DFT results

- Mg2V2O7 (magnesium pyrovanadate) in No. 12, (100) plane strained biaxially by -1.5%: EV93 relative permittivity εr (electronic contribution, averaged over directions) 4.082, directionally averaged long-wavelength refractive index 2.020
- Na2CdGeSe4 in I-42m: PBEsol (remark: doubtful) relative permittivity εr (electronic contribution, averaged over directions) 7.125, directionally averaged long-wavelength refractive index 2.669
- SiGe3O8 in No. 1: r²SCAN+D3(BJ)-ATM relative permittivity εr (electronic contribution, averaged over directions) 2.476, directionally averaged long-wavelength refractive index 1.574
- BeCdGeS2O2 in No. 5: r²SCAN+D3(BJ) relative permittivity εr (electronic contribution, averaged over directions) 4.791, directionally averaged long-wavelength refractive index 2.189